First-principles data

formula, system, theory, remark, ν̃_harm [cm^-1]
α-cristobalite SiO2(101) with 4.9 single silanols per nm², "band of the bend of OH bonded to Si (the lower in wavenumber of 2 such; one mode per cell) at the reacting site after the step Ge-O-H* + Hf(NMe2)4 → Ge-O-Hf(NMe2)3* + HNMe2 (earlier: GeCl4 binds at O-H and loses Cl as HCl, then H2O replaces the grafted group's Cl with OH, releasing HCl (three times)), 1.6 nm² cell", PBEsol, such values missed their lab check in r2SCAN+rVV10; the product may have lower forms, 1054